| formula | space group | case | functional | result |
|---|---|---|---|---|
| cubic SnCoSi | F-43m | - | HSE06 | near-Fermi-level density of states (DOS, window half-width ≈ 0.2 eV) 0.330 states/eV per atom; ⟨vF⟩ 8.752 10⁵ m/s |
| rhombohedral MnW3Ta2 | R-3m | - | PBEsol | near-Fermi-level density of states (DOS, window half-width ≈ 0.2 eV) 1.088 states/eV per atom; spin polarization around the Fermi energy 23.22 %; polycrystalline shear modulus in the Voigt-Reuss-Hill approximation 83.81 GPa; E_Hill 227.1 GPa; elastic constant C11 412.9 GPa; elastic constant C12 215.7 GPa |
| orthorhombic NiRhMo2 | Pmmm | - | TM | near-Fermi-level density of states (DOS, window half-width ≈ 0.2 eV) 0.800 states/eV per atom; ⟨vF⟩ 3.452 10⁵ m/s |
| orthorhombic Bi3Ba2 | Immm | - | HSE06 | near-Fermi-level density of states (DOS, window half-width ≈ 0.2 eV) 0.353 states/eV per atom |
| trigonal Y3As2Bi | P-3m1 | - | r2SCAN | near-Fermi-level density of states (DOS, window half-width ≈ 0.2 eV) 0.159 states/eV per atom |
| MgC2 | P6/mmm | on the lattice of MgB2 | optB88-vdW | near-Fermi-level density of states (DOS, window half-width ≈ 0.2 eV) 0.442 states/eV per atom; ⟨vF⟩ 7.252 10⁵ m/s |
| tetragonal AgPtLa2 | P4/mmm | - | r2SCAN | near-Fermi-level density of states (DOS, window half-width ≈ 0.2 eV) 0.908 states/eV per atom; ⟨vF⟩ 4.441 10⁵ m/s; directionally averaged bare plasma frequency 5.157 eV; ωp (basal plane) 5.264 eV; c-axis Drude plasma frequency 4.935 eV; ρ × λ (directional average) 9.871 10⁻¹⁶ Ω m² |
| orthorhombic Ir2YB2 | Fddd | - | HSE06 | near-Fermi-level density of states (DOS, window half-width ≈ 0.2 eV) 0.330 states/eV per atom |
| VC2 | P6/mmm | on the lattice of VB2 | AM05 | near-Fermi-level density of states (DOS, window half-width ≈ 0.2 eV) 0.648 states/eV per atom; ⟨vF⟩ 5.509 10⁵ m/s; largest atomic spin magnetic moment 0.000 Bohr magnetons |
| BaAu2Ga2 | I4/mmm | +2.25% uniaxial strain along [001] | LDA | near-Fermi-level density of states (DOS, window half-width ≈ 0.2 eV) 0.569 states/eV per atom; strain energy per atom 1.419 meV per atom; stress along the uniaxial loading direction (positive for tension) 0.902 GPa |
| hexagonal GaZnNb4C2 | P-6m2 | - | LDA | near-Fermi-level density of states (DOS, window half-width ≈ 0.2 eV) 0.392 states/eV per atom |
| TiPt2 | Cmcm | - | LDA | near-Fermi-level density of states (DOS, window half-width ≈ 0.2 eV) 0.867 states/eV per atom |
| rhombohedral PtPdSr2 | R3m | - | HSE06 | near-Fermi-level density of states (DOS, window half-width ≈ 0.2 eV) 0.600 states/eV per atom; ⟨vF⟩ 2.792 10⁵ m/s; polycrystalline shear modulus in the Voigt-Reuss-Hill approximation 9.12 GPa; E_Hill 24.42 GPa; elastic constant C11 65.00 GPa; elastic constant C12 39.37 GPa |
| trigonal TiHf2Te6 | P-3m1 | biaxial ε∥ = +1%, (0001) plane | r2SCAN-L | near-Fermi-level density of states (DOS, window half-width ≈ 0.2 eV) 0.293 states/eV per atom |
| HfPdAgAl | F-43m | at 5 GPa | HSE06 | near-Fermi-level density of states (DOS, window half-width ≈ 0.2 eV) 0.281 states/eV per atom; ⟨vF⟩ 6.550 10⁵ m/s |
| tetragonal Al3Ru4W | I4/mmm | - | PBEsol+SOC | near-Fermi-level density of states (DOS, window half-width ≈ 0.2 eV) 0.350 states/eV per atom |